Calculated properties

At the r2SCAN level, interstitial-type H defect near the boundary of non-crystalline Al2O3 on non-crystalline SiO2 (0.3 Å into the amorphous SiO2 from interface 2, bonded to 1 O at charge +1, bonded to 1 Al at charge -1, Fermi level at the VBM of amorphous Al2O3, against H2 molecules) (remark: one site in one model; not checked against measurements) shows a formation energy (charge +1) of -2.39 eV and a formation energy (charge -1) of 3.67 eV.
According to optB88-vdW//rev-vdW-DF2, CH2C(CH2)C(CH2)CH2 on the Ru/Si-terminated CsCl-type RuSi(110) surface (remark: the same calculation in rev-vdW-DF2 missed its lab check) has a formation energy (against CH4(g) and H2(g)) of 5.85 eV.